Simulation summary

## PdCo3 (P-6m2, No. 187)
EAM (force field) results
volume per atom: 12 Å^3/atom

## Zn2Mg3SSe4 (C2, No. 5)
r2SCAN results
volume per atom: 24 Å^3/atom

## PbWHf2 (P4/mmm, No. 123)
PET-OMat-S (machine-learned potential) results
remark: doubtful: it relaxed to a cell whose proportions differ from the given one's by over 8%
volume per atom: 21 Å^3/atom

## K8CoCuP4 (P2/m)
PBEsol results
volume per atom: 32 Å^3/atom